Calculated properties

At the RPBE on r2SCAN geometries level, a copper interstitial in V2AlC (vanadium aluminum carbide) in P6_3/mmc, hexagonal (remark: not checked against measurements) shows a solution energy of Cu relative to bulk Cu of 2.06 eV.
At the rev-vdW-DF2 level, the reaction SiH3SiHSiH3* → SiH3SiH* + SiH3* on Ni-terminated δ-Ni2Si(100) (axes b < a < c) (remark: not checked against measurements; a bond is so stretched that an adsorbate may be little more than its pieces) shows a reaction energy E_rxn, non-interacting separate adsorbates of -0.35 eV.
At the ωB97M-V//ωB97X-D3(BJ) level, the electron-impact fragmentation of HfCl4(NH3) gas into the anion HfCl4⁻ and the cation NH3⁺ (remark: not checked against measurements) shows a 0 K thermochemical threshold energy of 9.92 eV.
At the r2SCAN+rVV10 level, a shorted capacitor of wurtzite Al0.75Y0.25N (0001) between Ta-ended TaN(111) electrodes (8 cation planes thick, ordered alloy with zigzag chains of the rarer cation, rock-salt TaN strained to fit the film, abrupt single-domain model) (remark: not checked against measurements) shows a second in-plane principal strain ε_2 of the electrode lattice-matched to the film (tension positive) of 3.7 % and a major principal strain imposed on the electrode to fit the film (positive in tension) of 7.8 %.
At the DFT (PBEsol) level, randomly placed Y vacancies in Al2Y in Fd-3m (5.9 per 100 lattice sites, or 18% of the Y sites) shows a DOS at E_F of 0.51 states/(eV atom).
According to RPBE//r2SCAN+rVV10, the etch step HF(g) → F (on 1 Ga) + H (on 1 O) (HF splitting its H-F bond, starting over Ga and O) on β-Ga2O3(010) surface without terminating groups (periodic slab with a lateral area of 1.37 nm²) (remark: not checked against measurements; the surface is metastable, as it has a lower form) has an energy change on forming the product from the separated reactants of -1.54 eV and an energy of the same dissociation (from the separated reactants to its lowest product found, which may be bonded otherwise than in the equation) of -1.79 eV.
At the r2SCAN with half a core hole level, an O atom (neighbours Ga at 1.85 Å (which has 4 O), Zn at 1.87 Å (3 O), Zn at 1.97 Å (4 O)) in underdense amorphous InGaZnO4 of density 5.53 g/cm³ (quenched, defect-free, sample ID 3, 1 eV broadening applied, energy calibrant: measured ZnO peak) (remark: not checked against measurements; a learned potential made the glass) shows an O K-edge absorption cross section at the 1st of 3 peaks of 1.23 Mb, an O K-edge XAS intensity at the top of peak 2 of 3 (as a cross section) of 0.85 Mb and a photoabsorption cross-section σ at the 3rd of 3 O K-edge peaks of 0.65 Mb.
According to CCSD(T)//ωB97X-D3(BJ), the NH2⁻ + SeCl fragmentation channel in DEA to gaseous SeCl(NH2) (remark: not checked against measurements) has a 0 K thermochemical threshold energy of 1.87 eV.
At the DFT (PBEsol) level, Sr3Al2Ge2 in Immm (r2SCAN structure, axes a < b < c) shows a G/A (ballistic) across (111) of 0.232 ×10¹⁵ S/m².
At the DFT (r2SCAN) level, Cu at the Al site of the metastable Σ5 (310)[001] symmetric tilt boundary in θ-phase CuAl2 (substituting on the most compressed Al site, one antisite atom per 0.91 nm²) (remark: not checked against measurements) shows an energy of the segregated solute minus that of the solute on a substitutional site in bulk CuAl2 of -0.75 eV.
According to ωB97X-D3(BJ), gaseous PtS⁻ (doublet, anion of: platinum monosulfide) has a Pt–S distance of 2.098 Å.
At the transition-state theory on optB88-vdW//r2SCAN+rVV10 level, tetrakis(dimethylamido)hafnium adsorbed on a full inhibitor layer of aniline (bound by aniline → C6H6N* + ½ H2; 4.3 per nm²) on NiAl (110), bare (lateral cell area: 0.92 nm²) (remark: not checked against measurements; with estimated vibrations) shows an Arrhenius activation energy E_a,des for desorption of the intact molecule, T = 250 °C of 0.90 eV, a log10 of the first-order rate constant for molecular desorption in s⁻¹ at 150 °C of 8.4, a log10 of the first-order rate constant for molecular desorption in s⁻¹ at 250 °C of 10.4 and a log10 of the first-order rate constant for molecular desorption in s⁻¹ at 350 °C of 11.8.
At the transition-state theory on optB88-vdW//r2SCAN+rVV10 level, the reaction O-H* + RuCp2 → O-Ru(C5H5)* + CpH (RuCp2 = bis(cyclopentadienyl)ruthenium) at a full inhibitor layer of acetic acid (bound by AcOH + OH* → C2H3O2* + H2O; 3.4 per nm²), less one molecule per cell, on amorphous SiO2 with 4.1 OH per 100 Å² of surface (supercell area 1.45 nm², p_gas = 10 Pa) (remark: not checked against measurements; one patch of a glass that a learned potential made; the slab has a lower form; with estimated vibrations) shows a base-10 logarithm of the per-site net rate in s⁻¹ at 150 °C, assuming no competing reactions of -16.5, a base-10 logarithm of the per-site net rate in s⁻¹ at 250 °C, assuming no competing reactions of -13.5 and a base-10 logarithm of the per-site net rate in s⁻¹ at 350 °C, assuming no competing reactions of -11.4.
At the r2SCAN on r2SCAN+rVV10 geometries level, an unsupported (011) nanosheet comprising 8 cationic layers of m-HfO2 (P21/c) (3 H2O(ads) per side per cell, cell area 37 Å²) (remark: not checked against measurements; sensitive to the arrangement of H) shows an absolute difference in E_vac between the top and bottom surfaces of 0.01 eV.
At the LC-ωPBE-D3(BJ)/SMD//B3LYP-D4 level, the scission of the Si-N bond of SiH(OH)2-NHSiH3 (a Si3N4 model cluster) by HF2⁻ in aqueous solution (explicit solvation by 3 further H2O, 1 mol dm⁻³ etchant, by an associative mechanism) (remark: this method missed its lab check; in ωB97M-V/SMD it lies below a neighboring minimum, so is no barrier from that side) shows a G(TS3, Si-N breaking) − ΣG(isolated reactants) at 25 °C of -9.0 kJ/mol.
According to DLPNO-CCSD(T)/CBS//B3LYP-D4 plus ωB97M-V/SMD solvation, the aqueous cleavage of the Si-H bond of Si(NH2)3-H (a cluster model of hydrogen-rich nitride or polysilazane) by water (associative route in pure H₂O, 3 explicit waters in addition to the reactants) (remark: this method missed its lab check) has a relative free energy ΔG of the bond-cleaved intermediate Int3 bearing a new group on the centre at 25 °C (separated reactants taken as zero) of 4.8 kJ/mol, a G_rel of the 4th TS (H transfer, 25 °C, zero at separated reactants) of 9.2 kJ/mol and a Gibbs free energy change from the separated reactants to the product complex at 25 °C of -101.2 kJ/mol.
At the harmonic transition-state theory on optB88-vdW//rev-vdW-DF2 level, the reaction WHCp2* → WH(Cp)* + (Cp)* on W(110) (remark: the same calculation in rev-vdW-DF2 missed its lab check on barriers) shows a base-10 logarithm of the forward reaction rate constant in s⁻¹ at 200 °C of 10.7, a base-10 logarithm of the forward reaction rate constant in s⁻¹ at 300 °C of 11.0, a base-10 logarithm of the forward reaction rate constant in s⁻¹ at 400 °C of 11.3 and a log₁₀(k_−1/s⁻¹), reverse step, per site with θ = 1 for each reacting adsorbate, T = 300 °C of 8.3.
According to RPBE//r2SCAN+rVV10, the etch step *AuCl2 + *Cl → AuCl3(g) (the Au is an adatom, and takes Cl from the terrace) on Au(111) with 5.2 Cl/nm² on the terrace (lateral cell area of 1.16 nm²) (remark: not checked against measurements) has a reaction energy with the separated products as the final state of 1.13 eV, a ΔE to the adsorbed final state, prior to desorption of 0.20 eV and a desorption energy of the volatile product of 0.93 eV.
According to TASK, L12 Pt3Ag in Pm-3m (remark: not checked against measurements) has a G/A (ballistic) across (001) of 1.07 ×10¹⁵ S/m², a G/A (ballistic) across (110) of 1.07 ×10¹⁵ S/m², a G/A (ballistic) across (111) of 1.04 ×10¹⁵ S/m² and a direction-averaged specific Sharvin conductance of 1.07 ×10¹⁵ S/m².
At the PBE0-D3(BJ) on r2SCAN+rVV10 geometries level, one NO molecule in amorphous SiOCN with 11% H (modelled as Si40O40N18C10H14) (at one cell's bottleneck, centred 1.88 Å from the nearest atom of the undisturbed glass, closest contact N to H 2.02 Å) (remark: not checked against measurements; the glass is a bond-switching model; the search can miss sites where the gas takes an electron or reacts; the gas only turns or shifts at the saddle) shows an E_a for permeation (highest transition state on the easiest route through the glass vs. the free gas) of 0.08 eV and a bottleneck energy of the easiest diffusion path through the glass, relative to the most stable site of 0.39 eV.
At the DFT (PBEsol) level, the TiN(001)/Ir(111) (rock-salt/fcc) heterostructure (stack given from the bottom upwards, 11:16 matched surface cells, coherency strain up to 1.8%, azimuthal misorientation 4° between successive crystals' close-packed rows) (remark: the same calculation in r2SCAN missed its lab check; an idealized interface; a lower structure may exist) shows a work of adhesion between TiN (bottom) and Ir (top) of 2.06 J/m2.
According to r2SCAN on r2SCAN+rVV10 geometries, a Si atom (bonded to 3 H and N; Si-N 1.75 Å) of intact adsorbed trisilylamine on Mo(110) slab with a p(2×1) array of O adatoms in threefold-coordinated hollows (½ monolayer) (surface coverage 0.89 nm⁻²) (remark: at best metastable, as a reacted form is lower) has a Bader charge on Si in the ground state of 2.73 e, a Bader charge of Si with the core hole (hole charge included) of 1.99 e and a Bader electrons gained by the adsorbate upon core-hole creation (overestimates the charge transfer) of 0.45.
According to PBEsol ΔSCF on r2SCAN+rVV10 geometries, a surface Ru atom (bonded to H and 9 Ru, and to C of the adsorbate; 1.2 Å below the adsorbate-free surface's top heavy atom) beside intact adsorbed RuCp2 on Ru(0001), with a quarter layer of O in hcp hollows (2×2) (coverage 0.99 per nm²) (remark: its lab check passed, but had no case like this) has a Ru 3d5/2 core-level binding energy relative to E_F (calibrated against one experimental peak) of 279.65 eV and a ΔBE(Ru 3d5/2) vs. the substrate peak of -0.34 eV.
According to r2SCAN+rVV10//rev-vdW-DF2, loss of one H atom from adsorbed SiHOH to the surface, forming SiOH* and H*, on Si-terminated MoSi2(112) in the tetragonal phase (remark: not checked against measurements; the surface itself rearranges) has a reaction energy E_rxn, non-interacting separate adsorbates of -0.23 eV.